{"formula": "wurtzite AlN", "sg": "P63mc", "case": "O on N's site next to a vacancy of N, charge +1, spin 1/2, about Cs symmetry, nucleus: Al with 3 N at 1.87 to 1.90 Å, 3.1 Å from the atom with the most spin, mean of 2 alike", "xc": "DFT-HSE06", "e²qQ/h of ²⁷Al [MHz]": 9.47, "EFG asymmetry parameter η": 0.25, "Voronoi spin population of the atom [electrons]": 0.143, "spin-up minus spin-down s occupation in the atom's PAW sphere [electrons]": 0.016, "Np↑ − Np↓ in the atom's PAW sphere [electrons]": 0.028, "d-projected spin magnetization within the atom's PAW sphere [electrons]": 0.006}
{"formula": "corundum (alumina)", "case": "complex of N substituting for O and N substituting for O, charge -1, spin 1/2, about C1 symmetry, nucleus: Al with 5 O at 1.86 to 2.01 Å and 1 N at 1.87 Å, 1.87 Å from the atom with the most spin", "xc": "PBEsol on HSE06 geometries", "e²qQ/h of ²⁷Al [MHz]": -7.70, "Voronoi spin population of the atom [electrons]": 0.003}